DFT results

According to RPBE at r²SCAN's lattice, C on As's site next to a vacancy of B in cubic BAs (space group F-43m) (charge 0, C3v symmetry) (remark: another spin is lower in r2SCAN) has a mean distance from C to 3 B neighbours (for the defect's C, 64-site cell, one k-point) of 1.620 Å.